DFT results

[r2SCAN+rVV10] HfO2:(Al,Nb) in the polar Pca2₁ phase, on 6.25% and 6.25% of cation sites respectively, (001) film at -2% biaxial strain, one quasi-random Hf28Al2Nb2O64 cell: effective coordination number around O = 3.3, mean O bond length = 2.090 Å
[r2SCAN+rVV10] Hf0.5Zr0.5O2 (polar orthorhombic Pca2₁) doped with Mg on 3.12% of the cation sublattice and charge-balanced by vacancies on 1.56% of O sites, (001) film at -3% biaxial strain, one quasi-random Zr16Hf15MgO63 cell: effective coordination number around O = 3.4, mean O bond length = 2.109 Å
[r2SCAN+rVV10] monoclinic P21/c HfO2 co-doped with Al (12.5%) and Nb (12.5%) on the cation sublattice, stress-free, one quasi-random Hf24Al4Nb4O64 cell: effective coordination number around O = 3.2, mean O bond length = 2.080 Å
[r2SCAN+rVV10] non-polar orthorhombic (Pbcn) HfO2 with Y on 6.25% of the cation sites and Nb on 6.25% of the cation sites, stress-free, one quasi-random Hf28Y2Nb2O64 cell: effective coordination number around O = 2.9, mean O bond length = 2.077 Å
[r2SCAN+rVV10] antipolar orthorhombic (Pbca) Hf0.5Zr0.5O2 doped with 6.25 cat.% Si, clamped to the polar phase's (001) plane at -2% biaxial strain, in its own lowest orientation, one quasi-random Hf15Zr15Si2O64 cell: effective coordination number around O = 3.2, mean O bond length = 2.085 Å
[r2SCAN+rVV10] (Zn, O)-codoped rock-salt AlN with 8.33% of the cations replaced by Zn and 8.33% of the anions by O, stress-free, one quasi-random Al44Zn4N44O4 cell: effective coordination number around O = 5.4, mean O bond length = 2.046 Å
[r2SCAN+rVV10] tetragonal (P42/nmc) phase of Hf0.5Zr0.5O2 doped with Ca on 3.12% of cation sites, with 1.56% of the O sites vacant for charge compensation, stress-free, one quasi-random Zr16Hf15CaO63 cell: effective coordination number around O = 3.4, mean O bond length = 2.149 Å
[r2SCAN+rVV10] polar orthorhombic (Pca21) Hf0.5Zr0.5O2 with Sc on 6.25% of the cation sites and compensating vacancies on 1.56% of the O sites, (111) film at +3% biaxial strain, one quasi-random Hf15Zr15Sc2O63 cell: effective coordination number around O = 3.3, mean O bond length = 2.145 Å
[r2SCAN+rVV10] Hf0.25Zr0.75O2 (polar orthorhombic Pca2₁) doped with Y on 12.5% of the cation sublattice and charge-balanced by vacancies on 3.12% of O sites, stress-free, one quasi-random Zr21Hf7Y4O62 cell (remark: a more distorted form of the stress-free polar phase is lower): effective coordination number around O = 3.4, mean O bond length = 2.148 Å
[r2SCAN+rVV10] Hf0.5Zr0.5O2 (polar orthorhombic Pca2₁) doped with Y on 6.25% of the cation sublattice and charge-balanced by vacancies on 1.56% of O sites, stress-free, one quasi-random Hf15Zr15Y2O63 cell: effective coordination number around O = 3.4, mean O bond length = 2.140 Å
[r2SCAN+rVV10] polar orthorhombic (Pca21) Hf0.5Zr0.5O2 with Gd on 6.25% of the cation sites and compensating vacancies on 1.56% of the O sites, (001) film at 0% biaxial strain, one quasi-random Hf15Zr15Gd2O63 cell: effective coordination number around O = 3.4, mean O bond length = 2.141 Å
[r2SCAN+rVV10] tetragonal (P42/nmc) ZrO2 co-doped with 6.25 at.% Ga and 6.25 at.% V (cation basis), stress-free, one quasi-random Zr28Ga2V2O64 cell (remark: the tetragonal cell is distorted, and is tetragonal only on average): effective coordination number around O = 3.0, mean O bond length = 2.076 Å